First-principles data

| Compound | Case | Functional | Remark | Estimated final outward KE of ejected H following a recoil of 3.967 eV [eV] | Estimated final outward KE of ejected H following a recoil of 5.087 eV [eV] |
|---|---|---|---|---|---|
| dimerized Si0.5Ge0.5(100) (2×1) precovered with one H per dimer atom and loaded with an additional 4.9 HF per nm² | recoil ejection of H from the surface, momentum imparted along the outward normal to H lying 0.91 Å below the uppermost atom and held to the surface by 1 H-Ge bond, 1.22 nm² surface cell at 0 K | r2SCAN molecular dynamics | not checked against measurements | 0.16 | 1.39 |